Simulation summary

When interstitial H in AgHg2BS4 in Pmn21 (in the growth that favours it most) is calculated with r2SCAN with HSE06 band edges, the formation energy with Fermi level at valence band top (charge +1) is -0.07 eV and the formation energy with Fermi level at valence band top (charge -1) is 2.95 eV.

We ran r2SCAN+rVV10 with HSE06 band edges on Nd$_{\mathrm{Mo}}$ in MoS$_2$ in P6$_3$/mmc, #194 (growth conditions most conducive to defect formation) (remark: further charges may be stable; The perfect crystal gains by a distortion that a defect or a carrier set off in another calculation, so it is probably unstable at 0 K, and these numbers are for the undistorted form) and found that its formation energy with Fermi level at valence band top (charge +1) is 5.87 eV, its formation energy with Fermi level at valence band top (charge 0) is 5.86 eV and its formation energy with Fermi level at valence band top (charge -1) is 6.35 eV.